formula & symmetry & functional & calculated energy band gap [eV] & expt. \\
\hline
orthorhombic Ti2SrBaO6 & #44 & r²SCAN & 2.4 & Ba0.5Sr0.5TiO3 (alloy, Pm-3m): optical gap = 3.2 eV (film, spin-coated at 8000 rpm on Si, annealed at 850 C, Tauc plot from reflectance) \\